DFT results

MACE-MPA-0+D3(BJ) (machine-learned potential) predicts that CdHg2Zn2Te5 [R3m] has a ΔH$_{f}$ of -0.2 eV atom⁻¹.
r2SCAN predicts that cubic CoAuAl [F$\bar{4}$3m] (remark: not the ground state) has a ΔH$_{f}$ of 0.1 eV atom⁻¹.
BEEF-vdW predicts that tetragonal GdAgS$_{2}$ [I4$_{1}$md] (remark: doubtful: it includes the strain energy of another functional's geometry) has a ΔH$_{f}$ of -1.4 eV atom⁻¹.
r2SCAN gives rhombohedral CsRhSe$_{2}$ [R$\bar{3}$m] a ΔH$_{f}$ of -0.8 eV atom⁻¹.